First-principles data

[r2SCAN+rVV10] bare NiSi(010), in the setting Pnma, whose b is the shortest axis, reaction SiMe3(NMe2) → C5H14NSi* + H* (by C-H scission; SiMe3(NMe2) = (dimethylamino)trimethylsilane), 1.13 nm² cell (remark: the slab has a lower form): Bader partial charge on the reacting Ni atom in the transition-state structure = -0.24 e, Bader partial charge on the reacting Si atom in the transition-state structure = 0.71 e, Bader partial charge on the reacting C atom in the transition-state structure = -1.03 e, Bader partial charge on the reacting H atom in the transition-state structure = -0.03 e
[r2SCAN+rVV10] NiAl(110) with 4.3 Cl per nm² on its terrace, etch step *AlCl2 + *Cl → AlCl3(g) (the Al is an adatom, and takes Cl from the terrace), 0.92 nm² cell: net Bader charge on the reacting Ni atom at the saddle point = -1.83 e, net Bader charge on the reacting Al atom at the saddle point = 2.13 e, net Bader charge on the reacting Cl atom at the saddle point = -0.81 e